Computed values

Calculations on the reaction [C2H3O2]* + HfCp2Cl2 → Cl* + [C2H3O2]Hf(C5H5)2Cl (HfCp2Cl2 = dichlorobis(cyclopentadienyl)hafnium) at a full inhibitor layer of acetic acid (bound by AcOH + OH* → C2H3O2* + H2O; 3.4 per nm²) on OH-terminated amorphous SiO₂ (4.1 OH nm⁻²) (at a gas pressure of 10 Pa, in a 1.45 nm² simulation cell) with transition-state theory on HSE06-D3(BJ)//r2SCAN+rVV10 (remark: not checked against measurements; a spectator ligand has slipped on or left its metal; from a constrained structure, not a true saddle; one patch of a glass that a learned potential made; the slab has a lower form; with estimated vibrations) yield a log10 of the net rate per site in s⁻¹ at 150 °C, ignoring competing reactions of -19.6, a log10 of the net rate per site in s⁻¹ at 250 °C, ignoring competing reactions of -16.5 and a log10 of the net rate per site in s⁻¹ at 350 °C, ignoring competing reactions of -14.4.